* W (space group Pm-3n), He in an interstitial position, a further low-energy defect structure, 4 W adjacent to the He atom, which lies 1.61 Å from the closest ideal W site: r2SCAN nearest He–W separation 1.84 angstrom